Computed values

Compound & Symmetry & System & Functional & Remark & Result \\
\hline
B$_{2}$NP & P$\bar{6}$m2, hexagonal & - & PBE+D3(BJ) & - & unit cell dimension a 2.910 Å; c-axis length 6.611 Å; mass per unit volume 2.281 g/cm^3; ⟨d$_{NN}$⟩ 1.680 Å \\
rhombohedral lanthanum gallium oxide & R$\bar{3}$c, rhombohedral & initial symmetry R3c & GGA-PBE & - & total energy with respect to the R$\bar{3}$c structure 0.00 meV per atom \\
Ba$_{2}$BiNbO$_{6}$ & P4/mmm, tetragonal & P = 16 GPa & GGA-PBE & doubtful & density of states within about 0.2 eV of the Fermi energy 0.143 states/eV per atom \\
GeO$_{4}$Sn & Pmn2$_{1}$, orthorhombic & under biaxial strain of -3% in the (010) plane & SevenNet-0+D3(BJ) (machine-learned potential) & - & total energy per atom referenced to zero strain 16.51 meV per atom; average in-plane stress (tensile positive) -8.060 GPa \\
hafnium zirconate (HfZrO$_{4}$) & P2$_{1}$/c, monoclinic & - & GGA-PBE & - & calculated E$_{g}$ (direct) 3.769 eV \\
InO$_{7}$ScSi$_{2}$ & C2, monoclinic & - & MACE-MPA-0 (machine-learned potential) & - & atomic volume 12.2 A^3/atom \\
Bi$_{2}$MnSe$_{4}$ & - & two-dimensional structure & r²SCAN & - & largest atomic spin magnetic moment 4.330 μ_B \\
PtS2 & P-3m1 & +1% uniaxial strain along [1-100] & optB88-vdW & - & minimum optical phonon frequency ω$_{min}$ at the Γ point (imaginary modes negative) 286.0 cm^-1 \\
RhPtAl2 & P4/mmm & -1.5% biaxial strain in the (001) plane & GGA-PBEsol & without LO-TO splitting & ω$_{max}$(Γ) 391 cm^-1 \\
Tl2Ga2SeTe3 & Fmm2 & +1% biaxial strain in the (100) plane & PET-OMat-S (machine-learned potential) & - & total energy per atom referenced to zero strain 0.835 meV per atom; average in-plane stress (tensile positive) 0.402 GPa \\
Ga3AsSb2 & P3m1 & - & HSEsol & - & calculated band gap 0.00 eV \\
HfN$_{6}$TiZr$_{4}$ & Cm, monoclinic & under biaxial strain of -3.6% in the (100) plane & GGA-PBE & - & density of states within about 0.4 eV of the Fermi energy 0.293 states/eV per atom; total energy per atom referenced to zero strain 45.48 meV per atom; average in-plane stress (tensile positive) -18.27 GPa \\
Al$_{2}$LaO$_{6}$Y & Imm2, orthorhombic & - & GGA-PBEsol & - & longest Al bond length in the first coordination shell 1.923 Å \\
Hf$_{2}$S$_{3}$Se & P3m1, trigonal & - & DFT-LDA & - & calculated E$_{g}$ (direct) 1.220 eV \\
BaSrTi2O6 & I4mm & +2% uniaxial strain along [100], other dimensions held & GGA-PBE & doubtful & hole effective mass (harmonic mean over directions) 1.165 m₀ \\
SSeZn$_{2}$ & P$\bar{4}$m2, tetragonal & under biaxial strain of +0.8% in the (110) plane & Stillinger-Weber (force field) & without LO-TO splitting & ω$_{max}$(Γ) 438 cm^-1 \\